Simulation summary

AgCd2AlSe4 (I-42m), neutral Al vacancy, 32-atom cell, from the pure elements | r2SCAN+rVV10 | formation energy 5.2 eV
La$_2$AgAs (Cmcm) | MVS | computed band-gap energy 0.0 eV
(001)-oriented GeSi$_2$ surface (Pmna), d$_{slab}$ = 5.5 Å, hydrogen termination | PBEsol | ionization potential (IP) 5.0 eV
1T-vanadium diselenide, Br incorporated on the Se sublattice, 1 out of 18 | PBEsol+DMFT | largest long-lived d-shell local moment in the paramagnetic state 0.768 μB | largest instantaneous d-shell magnetic moment 2.004 μB
SrPdZnGe$_2$ (I$\bar{4}$m2) | PBEsol | ΔH$_f$ -0.6 eV atom⁻¹
(010)-oriented TaW$_2$Mo surface (Immm), 8.9 Å thick film | PBEsol | surface energy per unit area 3.3 J/m²
HC$_2$N$_3$ (Cmc2$_1$), neutral Li in an interstitial position, 72 atoms/cell | HSE06 | computed widest gap in the density of states around E$_F$ 5.669 eV | computed energy of the lowest unoccupied state relative to the highest occupied state 0.000 eV
Sr$_2$AuIn$_7$ (P4mm), neutral N in an interstitial position, 30 atoms/cell | r2SCAN | maximum host-atom displacement 0.216 Å